DFT results

Formula  Space group  Method  Result
monoclinic LuAg(CO₃)₂  C2/c  r2SCAN  distance to the next valence band 0.00 eV
cubic francium sodium cadmium fluoride (Fr₂NaCdF₆)  Fm3̄m  r2SCAN  mean interband ε2 from 800 to 2500 nm 1.0
monoclinic CaFeSbO₅  C2/c  r2SCAN+U shifted to the HSE06 gap  refractive index at long wavelengths 1.90; electronic permittivity 3.60; refractive index at 589 nm 1.94; birefringence at long wavelengths 0.075; birefringence at 589 nm 0.084; Abbe number 28
hexagonal intermetallic TbTc₂  P6₃/mmc  r2SCAN  width of hyperbolic range 0.00 eV; mean interband ε2 from 800 to 2500 nm 69